Computed values

- K₂PdBi₂ intermetallic (space group Cmcm): r²SCAN+rVV10 volume 33.3 Å³ per atom
- Ga8SiO14 (space group Pmc21): DFT-r2SCAN bulk modulus 95 GPa
- CuNi4Se8 (space group F-43m), (311) surface: DFT-r2SCAN surface energy 0.48 J/m²
- Li₄Sr₂MgGe₂N₆ (space group C2/m): DFT-r2SCAN density 4.11 g/cm³, energy above competing phases 42 meV/atom, cohesive energy 3.90 eV/atom
- Zr₃O (zirconium oxide) (space group P6₃22): DFT-r2SCAN width of the hyperbolic range of photon energy 0.00 eV, chroma C* 3, lightness L* 78, redness a* -3, yellowness b* 0.0, least plasma energy over polarisations 1.86 eV
- Mn₄RuAl₅ intermetallic (space group Pmmm), (015)-oriented surface: DFT-r2SCAN work function 4.65 eV
- Mg₃Ge₉B₃₆C (space group R3m): DFT-r2SCAN volume 10.2 Å³ per atom
- CrSi (chromium silicide) (space group P2₁3): DFT-r2SCAN (remark: the magnetic order is undecided) net magnetic moment 0.29 μB per atom